DFT results

1. KNbO3 in P4mm, -0.75% uniaxial strain along [110]: GW (G0W0 from PBE) calculated Eg (direct) 3.708 eV
2. LuAlO3 in R32: HSE06@PBE calculated Eg (direct) 6.697 eV
3. Al8As7Sb in Pm, +2% biaxial strain in the (001) plane, other dimensions held: HSE06@PBE calculated Eg (direct) 1.784 eV
4. Ba₃O₉SnTi₂ in P4/mmm, at 8 GPa: revTPSS calculated Eg (direct) 2.079 eV